crystal & symmetry & system & method & result \\
\hline
Pd$_{3}$Au$_{4}$FeMn & #2 & P$\bar{1}$ ordering, 100% unlike pairs & PET-OMat-S (machine-learned potential) & bulk modulus B 137 GPa \\
BiNi$_{4}$Hf$_{4}$Sb$_{3}$ & #11 & - & SCAN+rVV10 & mean density of states in a window of roughly ±0.4 eV centred on E$_{F}$ 0.562 states/eV per atom \\
CdSrK$_{2}$Sb$_{2}$ & #115 & in the unit cell of Rb$_{2}$SrCdSb$_{2}$ & HSE & m$_{e}$* 0.12 m₀ \\
Mg3Sn2ZnO6 & P4mm & - & rev-vdW-DF2 & hole effective mass (harmonic mean over directions) 2.143 m₀ \\